Within mBEEF, Cd₄Bi₂O [I4/mmm] is found to have a DOS near E_F (about ±0.2 eV) of 0.284 states/eV per atom.